Q: What does HSE06 give for trigonal AlScIn4N6 (P3m1, no. 156) (under 5 GPa pressure)?
A: The computed minimum vertical band gap is 1.844 eV.